{"compound": "bare platinum(111)", "system": "reaction HfCp2Me2 → C12H15Hf* + H* (by C-H scission; HfCp2Me2 = bis(cyclopentadienyl)dimethylhafnium), 1.07 nm² periodic slab model", "method": "r2SCAN+rVV10", "remark": "its electronic state is in doubt", "Bader charge on the reacting Pt atom in the transition state [e]": 0.07, "Bader charge on the reacting C atom in the transition state [e]": -0.25, "Bader charge on the reacting H atom in the transition state [e]": 0.12}